| Crystal | Symmetry | Theory | Average Bader volume per Mg atom [Å³] | Average Bader volume per Hf atom [Å³] | Average Bader volume per P atom [Å³] |
|---|---|---|---|---|---|
| MgHf2P3 | P-3m1 | r2SCAN | 5.8 | 13.1 | 26.0 |